DFT results

- α-cristobalite SiO2(101) with 4.9 single silanols per nm², O atom (in Br2HHfO; bonded to H and Hf; donating an H bond to O) of the adsorbed product of the step O-HfBr3* + H2O → O-HfBr2(OH)* + HBr (earlier: HfBr4 binds at O-H and loses Br as HBr), coverage 0.61 per nm²: PBEsol ΔSCF on r²SCAN+rVV10 geometries (remark: its lab check passed, but had no case like this; the product may have lower forms) binding energy E<sub>b</sub> of the oxygen 1s level with respect to the vacuum level of the surface without adsorbates (calibrated to one measured line) 536.95 eV, O 1s BE shift from the substrate signal -0.99 eV